a single Ag adatom on Ru(0001), with a quarter layer of O in hcp hollows (2×2), unreacted with the surface
functional: r2SCAN+rVV10
remark: this method missed its lab check; the slab's magnetism may be an artefact
binding energy against the free atom (positive if bound): 2.58 eV

CuAl2 (space group I4/mcm, No. 140), In on the Cu site
functional: r2SCAN
relaxation volume (192-site supercell): 18.9 Å³
distance from the defect atom to the nearest Cu atom: 2.47 Å

Sb-substituted polar orthorhombic ZrO2 with Sb on 18.8% of cation sites and 4.69% of the O sites vacant to compensate it, cell and ions relaxed to zero stress, single Zr26Sb6O61 SQS cell, single-domain state, 1 along the long axis, 3 along P measured from the fluorite phase
functional: HSE06
remark: not checked against measurements
piezoelectric constant d33,f of a clamped film (along c): -6.54 pm/V

hydrogen-terminated Si(111) surface with one H atom bonded to each topmost Si, reaction Si-H* + InMe3 → Si-InMe2* + CH4 (ligand exchange on a hydrogen-ended surface), simulation cell of area 1.15 nm²
functional: HSE06-D3(BJ)//r2SCAN+rVV10
remark: not checked against measurements
activation barrier (from the adsorbed state): 1.15 eV
transition-state energy (relative to the separated reactants): 0.60 eV
reverse barrier (from the adsorbed products): 2.17 eV
overall barrier (largest rise from any state to a later one, desorption included): 1.15 eV

hydroxylated α-Al2O3(0001) (15.3 bridging OH per nm²) with adsorbed SnH4, 0.73 intact molecules per nm²
functional: RPBE-D3//r2SCAN+rVV10
remark: not checked against measurements
adsorption energy (negative if bound): -0.40 eV

a 5-atom Al cluster on a free monolayer of MoS2, with one top S in 16 missing, lowest heaped or upright form
functional: r2SCAN+rVV10
shortest Al-Al distance within the cluster: 2.55 Å
shortest distance to a surface S atom: 2.35 Å
net Bader charge on the cluster: 3.03 e
net Hirshfeld spin moment on the cluster: 0.3 μB
adhesion energy against the free cluster frozen in this shape (positive if bound): 5.66 eV

amorphous InGaZnO4 cooled from the melt at 270 K/ps, O atom (bonded to 2 In, 1 Ga and 1 Zn; 2.79 Å from the defect) at an O vacancy (charge +2; the missing O was bonded to 3 In and 1 Zn; nearest metals In at 1.8 Å, Zn at 2.2 Å, In at 2.4 Å, In at 2.6 Å and Zn at 3.3 Å)
functional: r2SCAN
remark: not checked against measurements; a learned potential made the glass; includes a lasting rearrangement of the glass; without the cell's charged background, about 0.2 eV higher per unit of positive charge; with the core hole its sign may differ
initial-state O 1s binding-energy shift (relative to its element's mean in the defect-free film): 0.16 eV
initial-state O 1s binding-energy shift (relative to the same atom without the defect): 0.28 eV

rhombohedral perovskite LaAlO3, pair made of N on the O site and a vacancy on the La sublattice, charge +2, C1 symmetry, atom: the defect's N, with 2 O and 1 La as neighbours
functional: r2SCAN
remark: the structure may be metastable in r2SCAN; further local modes may be missing
on-site force constant (stiffest axis, with all other atoms held): 47.5 eV/Å²
on-site force constant (middle axis, with all other atoms held): 39.3 eV/Å²
on-site force constant (softest axis, with all other atoms held): 7.57 eV/Å²